Simulation summary

Formula  Space group  Functional  Remark  Result
hexagonal Cs1 Sb1 Sn1  P63mc, No. 186  PBEsol  -  directional harmonic mean hole mass ⟨1/mh*⟩⁻¹ 0.197 m_e; G_VRH 12.90 GPa; Young's modulus (Voigt–Reuss–Hill average) 32.59 GPa; C11 39.33 GPa; C12 17.37 GPa
IrPtCuAl3  Pmm2  r2SCAN  -  formation enthalpy -0.23 eV atom⁻¹
hexagonal Mo1 Te6 W2  P-6m2, No. 187  r2SCAN+rVV10  -  average volume per atom 26.7 A^3/atom
hexagonal Ni7 Ta1  P-6m2, No. 187  RPA@PBEsol  doubtful: it includes the strain energy of another functional's geometry  formation enthalpy -0.11 eV atom⁻¹